Simulation summary

- BiSbS3(100) slab (Pnma), top layer S, then Sb: r2SCAN+rVV10 surface energy γ 0.26 J m-2
- GdP5 (P21/m), (10-1) surface, ending in 2 P over GdP2: r2SCAN meta-GGA surface energy γ 0.91 J m-2
- Li3Ga2(10-11) slab (R-3m), top layer Li, then Ga, Li and Ga: r2SCAN meta-GGA surface energy γ 0.76 J m-2
- WMn2B4(011) slab (Immm), top layer B, then B and Mn: r2SCAN meta-GGA surface energy γ 2.78 J m-2
- C14 Laves phase ErOs2(10-11) slab, top layer half a plane of Os, then ErOs: r2SCAN meta-GGA surface energy γ 2.39 J m-2
- Ca5Si4(100) slab (C2/m), top layer Ca, then CaSi: r2SCAN meta-GGA surface energy γ 0.62 J m-2
- Rh2Sn(210) slab (Pnma), top layer RhSn, then Rh: r2SCAN meta-GGA surface energy γ 1.48 J m-2
- Na(H3PO4)(HSO4) (P2_1), (001) facet, top layer O, then Na: r2SCAN+rVV10 surface energy γ 0.39 J m-2
- Mg2GaVN4(100) slab (Pmn2_1), top layer half a plane of Mg2N2, then GaVN2, Mg2N2 and GaVN2: r2SCAN meta-GGA surface energy γ 2.17 J m-2
- P2Se2O9(010) slab (Cc), top layer O (out of SeO2), then SeO (out of SeO2) and PO: r2SCAN meta-GGA surface energy γ 0.55 J m-2
- Ca2Fe7O11(001) slab (C2/m), top layer half a plane of O, then Fe and O: r2SCAN meta-GGA surface energy γ 1.41 J m-2
- BiNiTeO6 (P-31c), (10-12) surface, ending in 2 O over 2 O and NiTe: r2SCAN meta-GGA surface energy γ 0.83 J m-2
- Sc3AuGa5(10-10) slab (P-62m), top layer Sc, then Ga: r2SCAN meta-GGA surface energy γ 1.30 J m-2
- antiperovskite Ca3SnO(100) slab, top layer half a plane of Ca2O, then CaSn: r2SCAN meta-GGA (remark: The ionisation energy lies outside the usual range, so it may be wrong) surface energy γ 1.10 J m-2
- Ba4Sn3O10(010) slab (Cmce), top layer O, then Ba and Sn: r2SCAN meta-GGA surface energy γ 0.70 J m-2
- BaSc2Si3O10(001) slab (P2_1/m), top layer 2 O (out of BaO2), then Ba (out of BaO2) and Si2O2: r2SCAN meta-GGA surface energy γ 1.00 J m-2